Computed values

According to rev-vdW-DF2, the reaction Ni(Cp)* + H* → Ni* + CpH* on Si-terminated NiSi2(111) (remark: the saddle is only one stage's, and another may be higher; DFT didn't follow the whole path) has a d(Ni–C) at the transition state for the bond being cleaved of 2.31 Å, a C-H bond length in the transition state (forming bond) of 1.10 Å, a transition-state imaginary-mode wavenumber with immobile slab atoms, sign dropped of 112 1/cm, a Bader charge on the adsorbate in the transition state (net) of -1.10 e and a ZPE correction to the forward barrier of 0.07 eV.